cluster of 2 Al atoms on adsorbate-free Ge(100) in the p(2×2) buckled-dimer reconstruction, lowest-lying isomer found, unreacted with the support by r2SCAN+rVV10 (remark: this method missed its lab check; may include a change of the surface itself) → average adatom–adatom binding energy per atom of the cluster, isolated-adatom reference (positive = attractive) 0.63 eV, energy to remove one atom from the cluster as an isolated adatom 1.27 eV, energy per atom relative to the bulk metal 0.10 eV, binding energy per atom relative to free atoms (positive = bound) 3.64 eV